Calculated properties

At the r2SCAN-D4/SMD//B3LYP-D4 with no outer waters level, the aqueous complexation of [Hg(C₃H₄N₂)(H₂O)₅]²⁺ by C₃H₄N₂ yielding [Hg(C₃H₄N₂)₂(H₂O)₂]²⁺ + 3 H₂O (ligand, in any protonation state: pyrazole) (remark: the same calculation in ωB97M-V/SMD missed its lab check; the method's mean absolute error on like measurements is 10.1 log units) shows a log10 of the association constant at 25 °C of 7.9.

At the CCSD(T)//ωB97X-D3(BJ) level, the dissociation of gaseous Mo(CO)₃(NH₃) into Mo(CO)₂(NH₃) and CO (remark: not checked against measurements; a ground state's spin is unsure) shows a BDE(0 K) of 2.51 eV.

According to RPBE//rev-vdW-DF2, adsorbed MoCl₄ on Mo(321) with preadsorbed Al at 5.4 atoms/nm² (1.11 nm² surface supercell) (remark: the same calculation in rev-vdW-DF2 missed its lab check on clean surfaces; it may split as it lands; an adsorbed state may be short-lived) has an adsorption energy penalty vs. the clean surface (positive = weaker binding) of 1.16 eV.

According to r2SCAN, a Zn atom (bonded to 5 O; to 4 O without the defect; 2.36 Å from the defect) at interstitial H (charge +1; as a hydroxyl; nearest metals Zn at 2.4 Å, Ga at 2.4 Å, Ga at 2.5 Å, Zn at 2.6 Å and Ga at 2.7 Å) in a-Ga-Zn-O (cation ratio Ga:Zn = 2:1) (remark: such values missed their lab check; a learned potential made the glass) has a ⁶⁷Zn quadrupole coupling constant (C_Q) of -14.5 MHz and a η_Q of 0.58.

According to PBEsol on r2SCAN geometries, the O PKA in SiO₂ (180-atom α-quartz-type supercell at 0 K, 51.4 eV transferred to a primary knock-on atom with 2 bonded Si neighbors, impulse approx. 3° from a PKA→Si bond vector and 3° from the direction toward a bonded neighbor, polar angle 71° from c, Si atom at forward distance 1.6 Å and perpendicular distance 0.1 Å, individual trajectory) (remark: not checked against measurements) has a total formation energy of the relaxed residual defects of 17.74 eV.

At the DD-r2SCAN level, a complex of a gold substitutional and a gallium substitutional in Si (spin magnetic moments of 1 and 2 μB in charge states +1 and 0, respectively) (remark: the spin is unsure; from an extrapolated curve; such barriers missed their lab check, and real ones can be far lower) shows a classical hole capture barrier at charge 0 from the configuration coordinate diagram of 0.10 eV.

According to DD-PBE0 on HSE06 geometries, an aluminum-for-silicon substitution in zircon-type ZrSiO₄ (charge +1, spin 1, about C2 symmetry, nucleus: Zr with 8 O at 2.06 to 2.30 Å, 2.22 Å from the atom with the most spin, mean of 2 alike) (remark: a lower, rearranged state exists; the isotropic part is numerically unsure by about 3 MHz; the isotropic part lacks core polarization) has an isotropic component of the ⁹¹Zr hyperfine tensor of 4.10 MHz.

At the PBE0-D3(BJ)/SMD//B3LYP-D4 level, the aqueous cleavage of the Ge-O bond of GeF3-OSi(OH)3 (a cluster model of a silicate of Ge) by H3PO4 (3 further explicit waters, etchant at 1 mol/L, associative path) (remark: this method missed its lab check) shows an activation free energy at 25 °C (largest rise from the reactants or any earlier minimum) of 49.8 kJ mol⁻¹ and a log10 of the Eyring rate constant per bond (s⁻¹) at 25 °C and 1 M etchant of 4.1.

According to rev-vdW-DF2, an ordered monolayer of the sulfonic acid C4H10O3S (R-SO3H → RSO3* + ½ H2, R = butyl) on pristine Ni(111) (coverage 3.85 molecules nm⁻², 1 per surface cell) (remark: this kind of calculation missed its lab check; such changes were mostly too negative) has a ΔWF upon coating of -0.48 eV.

At the r2SCAN+rVV10 level, Pca2₁ HfO₂ with Ba on 6.25% and Nb on 12.5% of the cation sites (zero stress, one Hf₂₆Nb₄Ba₂O₆₄ SQS supercell, coherent switching, oxygen moving across the cation planes, Pbcm pathway) shows a volume per cation site at the transition state of 33.54 Å³ and a calculated energy band gap (at the transition state) of 3.2 eV.

According to HISS, Ti on La's site in hexagonal La2O3 in P-3m1 (net spin 0 μB at charge -1 and 1 μB at charge -2) (remark: the spin is unsure; a lower electronic state was found; the host also self-traps holes; such values missed their lab check) has a 0 K emission peak width (FWHM) for capture of a VBM hole by the -2 charge state of 0.47 eV.

At the r2SCAN on HSE06 geometries level, Mn on Ga's site next to interstitial F in wurtzite GaN in P63mc (charge +2, spin 1/2, about Cs symmetry, nucleus: Ga with 4 N at 1.93 to 2.04 Å, 3.24 Å from the atom with the most spin, mean of 2 alike) (remark: may be spin-contaminated) shows a ⁶⁹Ga quadrupole coupling constant of 26.3 MHz and a local spin population from Voronoi analysis of 0.005 electrons.

According to r2SCAN, wurtzite AlN with In on 8.33% of the cation sites and La on 8.33% of the cation sites (stress-free, one quasi-random Al40In4La4N48 cell, uniform polarization reversal through the layered hexagonal structure) (remark: not checked against measurements) has a transition-state energy for polarization switching, relative to the initial polar state of 318.4 meV per formula unit, a ΔE(reversed − initial), same dopant site occupancy of 3.4 meV per formula unit and a c-axis spontaneous polarization, half the polarization change on switching of 124.8 μC/cm².

At the r2SCAN level, an O atom (bonded to 2 In and 2 Zn; to 2 In and 1 Zn without the defect; 2.98 Å from the defect) at an O vacancy with one H 3.7 Å away (charge -1; as H on metal; the missing O was bonded to 1 In, 1 Ga and 2 Zn; the metals nearest to the vacant site are Ga at 1.2 Å, Ga at 1.7 Å, Ga at 2.8 Å, Zn at 3.0 Å and In at 3.3 Å) in melt-quenched amorphous InGaZnO₄ (quench rate 3 K/ps) (remark: not checked against measurements; a learned potential made the glass; it may ionize in a larger cell; metals trap two of the electrons, and in HSE06 such forms are almost never as stable as charge +1; without the cell's charged background, about 0.2 eV higher per unit of positive charge; with the core hole its sign may differ) shows an initial-state chemical shift of the O 1s binding energy from its mean in the defect-free film of 0.20 eV and an initial-state O 1s core-level binding energy shift relative to the same atom in the defect-free structure of 0.68 eV.

According to HSE06, interstitial C near the interface of Si4O5N2 on Si(001) (0.7 Å into the Si from interface 2, bonded to 1 H + 3 Si at charge +2, bonded to 3 Si at charge -2) (remark: one site in one model; the defect moves or rebonds away from this site; this method missed its lab check) has a disproportionation energy U_eff for 2 D^q → D^(q+1) + D^(q−1), q = +1 of 0.14 eV.

According to TASK on r2SCAN+rVV10 geometries, a shorted FeCAP made of (001)-oriented Pca21 ZrO₂ and (111)-oriented, titanium-terminated TiN electrodes (8 cation planes thick, rock-salt TiN strained to fit the film, abrupt single-domain model, polarization counted from cubic fluorite, with 1/2 N added for each outermost cation at its top interface, polarized toward the top interface) (remark: not checked against measurements) has an out-of-plane electric field in the film (negative when opposite to the polarization) of -2.5 MV/cm.

At the r2SCAN+rVV10 level, a surface O atom (bonded to 4 Mg, and to C of the adsorbate; 0.5 Å above the adsorbate-free surface's top heavy atom) beside intact adsorbed hexafluoroacetylacetone (enol) on bare, unpassivated (100) MgO (at a coverage of 0.71/nm²) (remark: at best metastable, as a reacted form is lower; a bond of the surface opens) shows a distance from O to its nearest bonded Mg neighbour of 2.20 Å, a longest O–Mg bond of 2.33 Å and an O(surface)-C(adsorbate) bond distance of 1.45 Å.

At the PBEsol ΔSCF on r2SCAN geometries level, a scandium-for-silicon substitution in 4H-SiC (4H polytype, charge -1, on the Si site with 4 C at 1.88 to 1.89 Å, atom: C with 3 Si at 1.82 to 1.83 Å and 1 Sc at 2.11 Å, 2.1 Å from the defect) (remark: such values missed their lab check) shows a C 1s binding energy shift with respect to the corresponding site in the pristine bulk of -1.33 eV and a C 1s binding energy minus its site-averaged value in the defect-free lattice of -1.36 eV.

According to PBEsol on HSE06 geometries, a complex of a titanium-for-gallium substitution and a vacancy on the gallium sublattice in monoclinic Ga₂O₃ (charge +1, spin 1/2, on the Ga site with 4 O at a mean 1.84 Å and the Ga site with 4 O at a mean 1.84 Å, about C2 symmetry, nucleus: Ga with 4 O at 1.82 to 1.87 Å, 3.53 Å from the atom with the most spin, mean of 2 alike) (remark: the ground state is unsure; may be spin-contaminated; the isotropic part lacks core polarization) has a ⁶⁹Ga isotropic hyperfine coupling of 44.3 MHz and an axial hyperfine coupling constant b of ⁶⁹Ga (with A∥ = a + 2b) of -1.44 MHz.

At the DD-r2SCAN level, a carbon-for-nitrogen substitution in orthorhombic Si₂N₂O in Cmc2₁ (spin magnetic moments of 0 and 1 μB in charge states +1 and 0, respectively) (remark: such values missed their lab check) shows a reorganization energy in charge state +1, from the optimized geometry of charge state 0 of 0.81 eV, an electron–phonon coupling strength (Huang–Rhys factor) in charge state +1, from the geometry of charge state 0 of 12, an effective vibrational energy ħΩ of the charge +1 state along the +1/0 configuration coordinate of 57 meV, a reorganization energy in charge state 0, from the optimized geometry of charge state +1 of 0.90 eV, an electron–phonon coupling strength (Huang–Rhys factor) in charge state 0, from the geometry of charge state +1 of 12 and an effective vibrational energy ħΩ of the charge 0 state along the +1/0 configuration coordinate of 62 meV.

At the PBE0-D3(BJ)//ωB97X-D3(BJ) level, the gas-phase dissociative electron attachment e⁻ + Mo(acac)3 → Mo(acac)2⁻ (rearranged) + acac (acac: acetylacetonato) (remark: not checked against measurements; a ground state's spin is unsure) shows a thermodynamic energy threshold E_thr at 0 K of 3.40 eV.

At the r2SCAN+rVV10 level, the band of the bend of CH bonded to two C and Ru (the 4th highest in wavenumber of 4 such; 6 modes per cell) at the reacting site after the step O-H* + Ru(EtCp)(dmpd) → O-Ru(EtCp)* + Hdmpd (dmpd = 2,4-dimethylpentadienyl) on hydroxylated m-HfO₂(1̄11) with 2.3 terminal and 2.3 bridging OH groups per nm² (1.3 nm² supercell) (remark: the product may have lower forms) shows a weight of the assigned motion in the band of 76 %.

At the PBEsol level, cubic Ni₃Al in Pm3̄m (Cu₃Au-type, simple shear on the (111) plane in the [11̄0] direction, other stress components relaxed) shows a net magnetic moment of the 4-atom cell under a shear strain of 0% of 0.72 Bohr magnetons, a net magnetic moment of the 4-atom cell under a shear strain of 1.4% of 0.72 Bohr magnetons, a net magnetic moment of the 4-atom cell under a shear strain of 3.5% of 0.70 Bohr magnetons, a net magnetic moment of the 4-atom cell under a shear strain of 7% of 0.63 Bohr magnetons, a net magnetic moment of the 4-atom cell under a shear strain of 10.5% of 0.46 Bohr magnetons and a net magnetic moment of the 4-atom cell under a shear strain of 14% of 0.00 Bohr magnetons.

According to harmonic transition-state theory on rev-vdW-DF2, the reaction Ru(dmpd)2* → Ru(CH3C(CH)CHC(CH2)CH3)(dmpd)* + H* on Ru(0001) precovered with 7.5 O per nm² (1.59 nm² cell, dmpd: 2,4-dimethylpentadienyl) (remark: this method missed its lab check on clean surfaces' barriers; may be too fast, as any rise to the separated fragments isn't counted) has a log10 of the forward rate coefficient in s⁻¹ at 200 °C of 12.3, a log10 of the forward rate coefficient in s⁻¹ at 300 °C of 12.5 and a log10 of the forward rate coefficient in s⁻¹ at 400 °C of 12.7.

At the r2SCAN-D4//ωB97X-D3(BJ) level, the gas-phase formation of Ti(OH)₂Cl₂ and HCl from Ti(OH)Cl₃ and H₂O by protonolysis (remark: the same calculation in ωB97M-V missed its lab check on transition metals' reaction enthalpies) shows an enthalpy change from reactants to products at 298 K of 14.4 kJ mol⁻¹.

According to r2SCAN+rVV10, a neutral Sb atom on N's site in H-covered GaN(0001) (H on three top atoms in four, 1.05 nm² cell) (remark: includes a rearrangement of the surface) has an avg. Sb-host bond length (Sb in atomic layer 2) of 2.58 Å and a mean length of the Sb atom's bonds to the host in the fourth atomic layer of 2.48 Å.

At the HSE06 ΔSCF on r2SCAN geometries level, a complex of a zinc-for-aluminum substitution and a zirconium-for-aluminum substitution in α-Al₂O₃ in R3̄c (charge 0, atom: Zn with 6 O at 1.91 to 2.30 Å, part of the defect) (remark: such values missed their lab check, which had only other elements) shows a Zn 2p core-level binding energy shift relative to substitutional Zn on the Al site in charge state -1 of 0.71 eV.

According to B3LYP-D4/C-PCM, the first transition state for cleavage of the Si–Ge bond in the SiGe cluster model Si(GeH₃)(OH)₂-GeH₃ by OH⁻ in aqueous solution (1 further explicit water, etchant at 1 mol/L, associative path; at this point: Si-O forms and 2 H transfers) has a d(Si–Ge) for the bond to the leaving group of 2.392 Å, a magnitude of the imaginary vibrational frequency of 103 cm⁻¹, a length of the forming Si–O bond of 2.563 Å and an angle θ between the incipient bond and the bond to the leaving group (LG) of 78 °.

According to r2SCAN, diffusion of the pair of substitutional Cl and a vacancy on Si sites along the (011) twin boundary in C54 TiSi2 (axes labelled shortest to longest as a, b, c) (remark: not checked against measurements) has a point-defect segregation energy from bulk TiSi₂ (negative if exothermic) of -1.10 eV.

At the HSE06 level, an O vacancy near the interface in Hf₀.₅Zr₀.₅O₂/SiO₂/Si(001) (0.1 Å into the amorphous SiO2 from interface 2, the first interface of SiO2 with Hf0.5Zr0.5O2, at a site bonded to 1 Hf + 1 Si + 1 Zr) (remark: one site in one model; this method missed its lab check) shows a 91Zr isotropic hyperfine interaction at the main spin-bearing atom, charge state +1 of -304.3 MHz.

At the rev-vdW-DF2 level, an ordered monolayer of the amine C12H27N (R-NH2 → RNH2*, R = dodecyl) on bare tetragonal SrTiO3(001), SrO-ended (coverage 4.95 molecules nm⁻², 3 per surface cell) shows a no. of gauche bonds in tails of 0 per cell, an average number of bonds to the surface of 1 per molecule and a mean d(N_mol–Sr_surf) of 2.72 Å.

At the DD-r2SCAN level, C on Si's site next to Ti on Si's site in beta-Si3N4 in P63/m (net spin 0 μB at charge -2 and 1 μB at charge -3, in a metastable form at charge -2) (remark: it has rearranged away from the named sites) shows a (2−/3−) thermodynamic transition level above the valence band edge of 4.86 eV and a (2−/3−) thermodynamic transition level below the conduction band edge of 2.09 eV.